{"formula": "tetragonal Ru3Mo4", "sg": "I4/mmm", "xc": "r2SCAN+D3(BJ)-ATM+SOC", "D(E) averaged from about 0.2 eV below to about 0.2 eV above EF [states/eV per atom]": 1.167}
{"formula": "Zr5Sb4", "sg": "P63/mcm", "xc": "PET-MAD-S 1.6 (machine-learned potential)", "volume [Å3/atom]": 22.4}
{"formula": "orthorhombic Al3B4Sb5As2", "sg": "Imm2", "xc": "mBEEF", "D(E) averaged from about 0.4 eV below to about 0.4 eV above EF [states/eV per atom]": 0.044}
{"formula": "tetragonal ordered In0.8Ga0.2N", "sg": "I4/m", "case": "-1.6% uniaxial strain along [100]", "xc": "GFN1-xTB (tight binding)", "volume [Å3/atom]": 13.5}
{"formula": "Ba2In2O5", "sg": "Ima2", "case": "-2% uniaxial strain along [010]", "xc": "r2SCAN", "CBM effective mass [m₀]": 0.28}
{"formula": "monoclinic C4H9Cl2F3O3PSeSb", "sg": "P21/c", "xc": "r2SCAN+D3(BJ)", "remark": "without LO-TO splitting", "top zone-centre optical mode [cm-1]": 3171}
{"formula": "orthorhombic Ti3Pd2NiGa2Al", "sg": "Amm2", "xc": "PBEsol", "formation energy [eV atom⁻¹]": -0.64}
{"formula": "tetragonal ordered KZn0.5Cd0.5As", "sg": "P-4m2", "xc": "M06-SX", "theoretical lowest direct band-gap energy E_dir [eV]": 0.817}
{"formula": "trigonal Hf2Zr2CN3", "sg": "P3m1", "case": "at 1.5 GPa", "xc": "r2SCAN", "volume [Å3/atom]": 12.0}
{"formula": "GeO2", "sg": "Pbca", "xc": "PBEsol", "mh* (harmonic average over directions) [m₀]": 3.965, "median ħω of optical transitions [eV]": 9.953}
{"formula": "Nb3VSe10", "sg": "Pm", "xc": "PET-MAD-S 1.6+D3(BJ) (machine-learned potential)", "bulk elastic modulus [GPa]": 24}
{"formula": "cubic UNiCu4", "sg": "F-43m", "xc": "HSE06", "theoretical lowest direct band-gap energy E_dir [eV]": 0.614}